Computed values

When holes in the valence band of TlBa2SbO6 [Fm-3m, No. 225] is calculated with r2SCAN+SOC (remark: The undoped crystal's own electrons and holes change the coefficient by 10 μV/K or more up to 10¹⁹ per cm³ at 300 K, up to 10²⁰ at 600 K and up to 10²¹ at 900 K, and the second set's often at heavier doping and lower temperature too. Those values, of which some even have their sign reversed, hang on the gap, and on giving electrons and holes the same relaxation time. r2SCAN usually makes a gap too narrow. HSE06 gives these bands a gap of 1.10 eV), the Seebeck coefficient (1e+18 cm⁻³ doping, 900 K) is -104 μV/K, the Seebeck coefficient (1e+19 cm⁻³ doping, 900 K) is -96 μV/K, the Seebeck coefficient (1e+20 cm⁻³ doping, 900 K) is 95 μV/K and the Seebeck coefficient (1e+21 cm⁻³ doping, 900 K) is 265 μV/K. We ran r2SCAN+SOC on holes in the valence band of NaLi2AsO4 [Pmn2_1, No. 31] (remark: The holes are so heavy that they may hop rather than move in bands, which the calculation assumes) and found that its maximum power factor per unit relaxation time (PF/τ) at 300 K is 11 ×10¹⁰ W/(m K² s), its maximum power factor per unit relaxation time (PF/τ) at 600 K is 15 ×10¹⁰ W/(m K² s) and its maximum power factor per unit relaxation time (PF/τ) at 900 K is 15 ×10¹⁰ W/(m K² s). When Na5Er4Si4O16F [I-4, No. 82] is calculated with DFT-r2SCAN (remark: signs depend on the cell's orientation), the piezoelectric polarisation per unit strain, e14 is -0.07 C m⁻², the piezoelectric polarisation per unit strain, e15 is -0.01 C m⁻², the piezoelectric polarisation per unit strain, e31 is -0.33 C m⁻² and the piezoelectric polarisation per unit strain, e36 is -0.08 C m⁻². When SrCaW2O8 [I-4m2, No. 119] is calculated with DFT-r2SCAN, the root mean square atomic displacement (O, ∥ c, 298 K) is 0.133 Å and the 298 K rms displacement ⟨u_⊥c²⟩^(1/2) of oxygen atoms is 0.140 Å. We ran DFT-r2SCAN on SrSn(PO4)2 [C2/c, No. 15] and found that its electron–LO-phonon coupling constant αe is 3.15, its polaron binding energy for electrons is 182 meV, its polaron effective mass m*p (electron) is 1.3 mₑ, its Fröhlich polaron coupling constant for holes is 6.05 and its averaged LO-phonon energy ELO is 55 meV. When RbFe2Se3 [Cmcm, No. 63] (300 K) is calculated with r2SCAN+rVV10, the κph ∥ a is 0.61 W m-1 K-1, the LTC along the b-axis is 0.44 W m-1 K-1 and the κph ∥ c is 2.4 W m-1 K-1. We ran r2SCAN+rVV10 on ordered ZnTe0.25Se0.75 [P-43m, No. 215] (remark: without LO-TO splitting) and found that its ω_max(Γ) is 206 cm-1. When BaSrNiWO6 [F-43m, No. 216] (300 K) is calculated with r2SCAN+U, the ω at 50% κph accumulation (100 nm grains) is 115 cm-1 and the ω at 90% κph accumulation (100 nm grains) is 395 cm-1. When conduction electrons in hexagonal dysprosium(III) hydroxide [P6_3/m, No. 176] is calculated with DFT-HSE06, the Seebeck coefficient (1e+18 cm⁻³ doping, 900 K) is -564 μV/K, the Seebeck coefficient (1e+19 cm⁻³ doping, 900 K) is -367 μV/K, the Seebeck coefficient (1e+20 cm⁻³ doping, 900 K) is -181 μV/K and the Seebeck coefficient (1e+21 cm⁻³ doping, 900 K) is -52 μV/K. When Sr3SiP4 [Pnma, No. 62] (300 K) is calculated with DFT-r2SCAN, the median mean free path of heat carriers is 38 nm, the median group velocity of heat-carrying phonons is 2.6 km s⁻¹ and the median phonon lifetime (heat-carrying modes) is 10 ps. When Ba4Ta2WO12 [R3m] is calculated with DFT-r2SCAN (remark: without LO-TO splitting), the ω_max(Γ) is 880 cm-1. When Ga2AlSb3 [I-4m2, No. 119] (600 K) is calculated with r2SCAN+rVV10, the lattice component of thermal conductivity (κl) is 15 W m-1 K-1, the lattice thermal conductivity without isotope scattering is 15 W m-1 K-1, the polycrystalline lattice thermal conductivity (100 nm grain size) is 5.1 W m-1 K-1, the lattice thermal diffusivity (D_lat) is 11 mm²/s, the volumetric heat capacity at constant volume is 1.42 MJ/(m³ K) and the heat-capacity-weighted relative anharmonic linewidth (% of phonon frequency) is 1.3.